Simulation summary

We ran hybrid DFT (HSE06) on Tm vacancy in LaTmO3 (space group Pnma) (remark: further charges may be stable; 4f levels left out) and found that its transition level above valence band (+3/+2) is 0.53 eV, its transition level below conduction band (+3/+2) is 5.92 eV, its transition level above valence band (+2/+1) is 0.76 eV, its transition level below conduction band (+2/+1) is 5.69 eV, its transition level above valence band (+1/-3) is 1.37 eV and its transition level below conduction band (+1/-3) is 5.08 eV.